| Compound | Space group | Case | Theory | Remark | Magnetization M [μB/atom] |
|---|---|---|---|---|---|
| MnIr | P4/mmm, no. 123 | +1.5% biaxial strain parallel to (001) | HSE06 | - | 0.1 |
| MnScAsO | P4/nmm, no. 129 | 90° spin spiral | PBEsol | doubtful | 0.0 |